A Si atom (bonded to 1 H at 1.52 Å, 1 O at 1.72 Å and 3 Si at 2.36 to 2.43 Å; bonded to the added H; 0.5 Å into the Si from the interface) at interstitial H (charge -1; 0.1 Å into the Si from the interface) in a stack of SiO2 on (110)-oriented Si was studied in HSE06 (remark: one small model of the interface), where its intrinsic-atomic-orbital (IAO) charge of Si (ground state) equals 0.48 e.